We ran r2SCAN+rVV10 on pyrrole adsorbed on Si(111), with one H on each top Si atom (0.87 intact molecules per nm²) and found that its Bader charge on the adsorbate (net, positive for electron loss) is 0.01 e and its vacuum level shift ΔE$_{vac}$ due to adsorption is 0.12 eV.
When a Si dangling bond (backed by three Si, a centre of the Pb family) with added OH near the interface of Si2N2O on Si(001) (0.9 Å into the Si from interface 1) is calculated with DFT-HSE06 (remark: one site in one model; the site was built around H, so may be tight; a lower structure may be missing; its depth differs with its charge; not checked against measurements), the binding energy (positive if bound) relative to a free OH radical, charge 0 before and after is 4.13 eV, the E$_b$ (positive = bound) vs. free OH radical, E$_F$ = E$_{VBM}$ of Si is 4.00 eV, the E$_{bind}$ (gas-phase OH radical reference, >0 = bound), E$_F$ at midgap of Si is 4.13 eV and the energy released on binding a free OH radical, Fermi level at the conduction band minimum of Si is 4.10 eV.
When an O atom (in C4H10AlO; bonded to C and Al, and to Hf of the surface) of the adsorbed product of the step O-H* + AlMe2(OiPr) → O-AlMe(OiPr)* + CH4 on hydroxylated monoclinic (-111) HfO$_2$ with surface densities of 2.3 × 10¹⁴ cm⁻² terminal OH, 2.3 × 10¹⁴ cm⁻² bridging OH and 2.3 × 10¹⁴ cm⁻² H$_2$O (adsorbate coverage of 0.76 per nm²) is calculated with PBEsol ΔSCF on r2SCAN+rVV10 geometries (remark: not checked against measurements; the product may have lower forms), the O 1s CLS vs. the central O of C–O–Al in gaseous Me2AlOiPr is -0.31 eV.
We ran r2SCAN ΔSCF on Li on Al's site next to O on N's site in wurtzite AlN [P63mc] (charge -1, atom: Al with 1 O at 1.85 Å and 3 N at 1.87 to 1.88 Å, 1.8 Å from the defect) (remark: such values missed their lab check, which had only other elements) and found that its binding-energy shift of the Al 2p photoemission peak from its position in the defect-free material is 0.18 eV, its Al 2p BE shift due to initial-state effects, relative to the perfect lattice is 0.08 eV and its final-state contribution to the Al 2p core-level shift relative to the perfect crystal is 0.10 eV.
We ran DFT-r2SCAN on 1.3×10²¹ cm⁻³ O-doped SiC (polytype 4H, P63mc, Si-site dopant fraction 2.78%) (neutral dopants in a periodic cell, on a hexagonal site adjacent to 4 C, pure-host r2SCAN lattice, site symmetry m, spin-orbit coupling excluded) (remark: not checked against measurements; another form is close in energy, and other methods may prefer it) and found that its zone-folding-corrected conduction-band group velocity relative to the undoped band's, at the Fermi level that one electron per dopant would give is 0.93, its conduction-band unfolding weight at the nominal Fermi energy for one electron per impurity is 82 %, its O character of the conduction band at the Fermi level corresponding to one electron per dopant is 1.9 % and its replaced-atom character of the undoped conduction band at the energy corresponding to a filling of one electron per dopant is 1.9 %.
We ran LAK with a full core hole on r2SCAN geometries on an O atom (neighbours Ga at 1.81 Å (which has 4 O), Ga at 1.82 Å (4 O), Zn at 2.03 Å (5 O)) in amorphous indium gallium zinc oxide with an atomic ratio of In:Ga:Zn = 1:4:1 (pristine, quenched model 3, 1 eV broadening, energies calibrated against the measured ZnO peak) (remark: such values missed their lab check; a learned potential made the glass) and found that its O K-edge onset energy (σ = 0.25 Mb) is 532.42 eV, its O K-edge XAS centroid (528–548 eV) is 538.86 eV, its O K-edge NEXAFS peak position (1st of 3) is 535.6 eV, its hν at the 2nd of 3 O K-edge absorption maxima is 539.4 eV and its O K-edge XAS peak energy E$_{peak}$ (3rd of 3) is 545.1 eV.
When a substrate-free HfO$_2$ film 6 cation layers thick, cut parallel to the (-111) plane of the monoclinic P21/c crystal (2 H$_2$O per face per 44 Å² cell, 2 La_Hf and 1 O vacancy, second-layer cation dopants) is calculated with PBEsol on r2SCAN+rVV10 geometries (remark: not checked against measurements; sensitive to the arrangement of H), the doping-induced change in the vacuum level difference (dopant-side surface minus opposite surface) is -0.35 eV.
We ran r2SCAN+rVV10 on GaMe3 adsorbed on bare Ag(111) (coverage 0.87 per nm², intact) (remark: this method missed its lab check) and found that its adsorption energy E$_{ads}$ (negative = exothermic) is -0.82 eV.
When an antiparallel bilayer of GaSe-type AlSe on ZrS2 in AbC BaaB stacking (sites lettered from the bottom, anions in capitals, strained to a common lattice) is calculated with DFT (LDA) (remark: not checked against measurements), the energy relative to AbC AccA stacking is 21.85 meV per unit cell, the perpendicular distance between facing atomic planes of neighbouring layers is 3.051 angstrom, the electrostatic potential difference (vacuum above minus vacuum below) is 47.8 mV, the wavenumber of the rigid-layer shear mode is 11.7 cm-1 and the interlayer breathing mode of rigid layers is 33.7 cm-1.
When one impact of a neutral 25 eV Ar atom on ML WSe$_2$ (polar angle 0°, aim offset 0.1 Å from the middle of the largest open gap between the top atoms, incoming line 1.81 Å from Se (top) and 1.94 Å from Se (top), 0 K substrate, at the moment the projectile feels the largest force) is calculated with r2SCAN molecular dynamics (remark: one trajectory, not a mean), the F$_{net}$ on the projectile is 15.0 eV/Å, the projectile distance to the closest selenium atom is 2.02 angstrom, the height of the topmost host atom minus that of the projectile is -0.71 angstrom and the kinetic energy carried by the projectile is 11.93 eV.
We ran rev-vdW-DF2 on P substituting for Ni at the coincidence interface of NiAl(110) with two sheets of graphene (one solute atom per 1.04 nm², matched at 9:20 surface cells, rotated by 30°, graphene strained by 0.8% and -1.2%) (remark: the same calculation in r2SCAN missed its lab check; an idealized interface, with no sites tried inside the graphene) and found that its Rice-Wang change in work of separation per solute atom, solute on the NiAl fracture surface (negative if embrittling) is -0.03 eV.
We ran rev-vdW-DF2 on r2SCAN+rVV10 geometries on the reaction Te-O + HF → Te-F + H-O of one molecule with one Te-O bond in TeO$_2$ (amorphous) (scission of a representative 1.99 Å bond, with 4 O around the attacked tellurium and 2 Te subtending 126° at the leaving oxygen) (remark: the same calculation in r2SCAN+rVV10 missed its lab check on reaction energies; a learned potential made the glass; other bonds change too; the molecule splits at another bond first; the attacked bond doesn't fully break) and found that its reaction energy ΔE referenced to the isolated molecule and the bare glass, negative if favorable is 0.48 eV.
We ran binary-encounter-Bethe (BEB) theory on G0W0 levels//ωB97X-D3(BJ) on gaseous CF3OCHF2 (name: difluoromethyl trifluoromethyl ether) (remark: not checked against measurements) and found that its total cross section for ionization by electron impact at 200 eV is 9.52 Å², its total cross section for ionization by electron impact at 500 eV is 6.37 Å² and its total cross section for ionization by electron impact at 1000 eV is 4.08 Å².
When H_Ni in FM Ni(111) (site depth 4.0 Å) (including vacancy formation, with H sitting at the side of the vacancy) is calculated with rev-vdW-DF2, the height h of H above the top atoms of the bare surface is -4.86 angstrom, the H displacement from the ideal lattice site is 1.49 angstrom, the minimum H–Ni interatomic distance is 1.76 angstrom, the partial charge on H from Bader analysis is -0.14 e, the ΔM$_{slab}$ is -1.0 μB and the maximum relaxation distance of any host atom is 0.05 angstrom.
We ran LAK on r2SCAN geometries on an O atom (neighbours Ga at 1.83 Å (which has 4 O), Ga at 1.95 Å (5 O), Zn at 2.14 Å (4 O), Zn at 2.37 Å (5 O); 2.97 Å from the defect) at an O vacancy (charge +2; the missing O was bonded to 2 Ga and 1 Zn; nearest metals Zn at 2.8 Å, Ga at 2.9 Å, Ga at 3.0 Å, Zn at 3.0 Å and Ga at 3.3 Å) in amorphous GaZnO_x (Ga/Zn = 1/2) (remark: such values missed their lab check; a learned potential made the glass; includes a lasting rearrangement of the glass; the sign means little, as η is near 1) and found that its ¹⁷O C_Q is -3.02 MHz and its EFG asymmetry parameter η is 0.92.
When a H$_2$O adsorbate on Si-terminated Mo$_3$Si(110) bearing 17.7 O atoms nm⁻² (in-plane cell area 1.35 nm²) is calculated with rev-vdW-DF2 (remark: the surface itself rearranges; the layer rearranges into a lower form than its reference; the layer has a lower arrangement that the search missed; may include a further rebuilding of the surface), the shortest interfacial O–Si bond, adsorbate O to surface Si is 1.83 angstrom and the maximum O-H bond length within the adsorbate is 1.02 angstrom.
We ran G0W0@ωB97X-D3(BJ)//ωB97X-D3(BJ) on gaseous SiH2(NEtMe) (name: (ethylmethylamido)dihydridosilicon) (remark: not checked against measurements) and found that its binding energy of occupied level 7, counted from the highest, with levels of like energy grouped is 12.4 eV, its binding energy of occupied level 8, counted from the highest, with levels of like energy grouped is 12.8 eV, its binding energy of occupied level 9, counted from the highest, with levels of like energy grouped is 13.4 eV, its binding energy of occupied level 10, counted from the highest, with levels of like energy grouped is 14.2 eV, its binding energy of occupied level 11, counted from the highest, with levels of like energy grouped is 15.2 eV and its binding energy of occupied level 12, counted from the highest, with levels of like energy grouped is 15.5 eV.
When the reaction Y* + 3 F* + 2 SiBr4(g) → Y vacancy + YFBr2(g) + 2 SiFBr3(g) at a top Y atom (originally bonded to 8 F) on YF$_3$ (010) surface (surface area of 1.66 nm² per cell) is calculated with ωB97M-V//r2SCAN+rVV10 (remark: r2SCAN+rVV10 missed its lab check on which materials etch), the energy change of the overall reaction per etched atom is 5.52 eV.
We ran LAK on r2SCAN geometries on an In atom (bonded to 5 O; 3.74 Å from the defect) at an O vacancy with one H 2.3 Å away (charge -1; as H on metal; the missing O was bonded to 2 In and 1 Zn; the metals nearest to the vacant site are In at 1.6 Å, In at 1.8 Å, Zn at 2.3 Å, Zn at 2.8 Å and Zn at 3.3 Å) in amorphous indium gallium zinc oxide with an atomic ratio of In:Ga:Zn = 2:1:2 (remark: such values missed their lab check, which had only other elements; a learned potential made the glass; metals trap two of the electrons, and in HSE06 such forms are almost never as stable as charge +1) and found that its ¹¹⁵In NQCC (C_Q) is -317 MHz.
When the Ta(CH$_3$)$_3$Cl + GeH$_3$Cl abstraction channel of the gas-phase Ta(CH$_3$)$_3$Cl$_2$ + GeH$_3$ reaction is calculated with ωB97M-V//ωB97X-D3(BJ) (remark: this method missed its lab check on transition metals' reaction enthalpies; strong spin-orbit coupling is left out), the reaction enthalpy ΔH$_r$ (298 K) is 9.7 kJ/mol, the reaction free energy ΔG at 100 °C and 1 bar is -2.4 kJ/mol, the reaction free energy ΔG at 200 °C and 1 bar is -6.3 kJ/mol, the reaction free energy ΔG at 300 °C and 1 bar is -10.4 kJ/mol and the reaction free energy ΔG at 400 °C and 1 bar is -14.5 kJ/mol.
When an O atom (bonded to 1 In, 1 Ga and 2 Zn at 1.95 to 2.26 Å) in amorphous indium gallium zinc oxide with an atomic ratio of In:Ga:Zn = 2:1:3 (defect-free, melt-quenched sample 5) is calculated with LAK on r2SCAN geometries (remark: such values missed their lab check; a learned potential made the glass), the ¹⁷O C_Q is 2.26 MHz.
We ran LC-ωPBE-D3(BJ)/SMD//B3LYP-D4 with no outer waters on the aqueous conversion of [Pt(C2O4)(OH)2(H2O)2] (octahedral, singlet, ligand bound by 2 carboxyl O) to [Pt(C2HO4)(OH)3(H2O)2] (octahedral, singlet, ligand bound by 1 carboxyl O, protonated at carboxyl O) (balanced by liquid water; ligand, in any protonation state: oxalate) (remark: not checked against measurements) and found that its Gibbs energy change under standard-state conditions at 25 °C is 33.7 kJ/mol.
We ran r2SCAN molecular dynamics on one impact of a neutral 5 eV Cl atom on uncovered Cu(111) substrate (normal incidence, aim line 0.71 Å off one topmost Cu and 1.90 Å off a second topmost Cu, 0 K) (remark: the total energy wasn't well conserved; one trajectory, not a mean) and found that its final E$_k$(remaining atoms) at t = 495 fs is 2.49 eV, its potential energy change at the end of the simulation (495 fs) is -1.15 eV and its energy extracted by the damping forces emulating the rest of the solid over the whole 495 fs run is 3.45 eV.
We ran DFT-r2SCAN on interstitial O near the interface of SiO$_2$ on Si$_{0.75}$Ge$_{0.25}$(110) strained to Si (1.8 Å into the Si$_{0.75}$Ge$_{0.25}$ from interface 1, 2 Si neighbours at charge 0, 2 Si at charge -2) (remark: one site in one model; the same calculation in HSE06 missed its lab check) and found that its effective correlation energy U for defect charge q = -1 is -1.15 eV.